DFT results

Formula  Functional  Remark  0 K dissociation energy [eV]
gas-phase dissociation Mo(OMe)4⁻ → Mo(OMe)3⁻ + OCH3  ωB97M-V//ωB97X-D3(BJ)  not checked against measurements; a ground state's spin is unsure  3.60